Simulation summary

[r2SCAN meta-GGA] SnS-type Janus monolayer PbSnTe2 having Sn–Te atoms on the top face and Pb–Te atoms on the bottom face, polar initial guess, then relaxed (remark: not checked against measurements): mean effective charge of a metal cation over its polar off-centre shift = 5.9 e